Within G0W0 from r²SCAN, with spin-orbit coupling where it matters, averaged at 300 K, over all directions, O9 Ta3 Y1 (space group P2_1/m) is found to have an average hole effective mass (G0W0) of 2.80 m₀.